According to r²SCAN, AlLaO3 (space group Cmcm) has an O 2p orbital occupancy per atom of 5.0 and a band center ε_2p − E_VBM of occupied O states of -1.51 eV.

At the HSE level, CrScY2S6 (space group P2_1/c) shows a theoretical smallest direct gap of 2.13 eV.

According to r²SCAN+rVV10, Bi2MnSr (space group I4/mmm) has a magnitude of ms(Mn) with SOC of 4.26 μB.

At the r²SCAN level, RhZnGa2 (space group Cmcm) (remark: metallic, and in good metals electrons carry most of the heat) shows a K/G of 2.79, a longitudinal speed of sound of 4.50 km/s, a transverse sound velocity of 2.22 km/s, an average sound velocity of 2.49 km/s, a characteristic Debye temperature Θ of 300 K and a lower limit of lattice thermal conductivity of 0.82 W/m-K.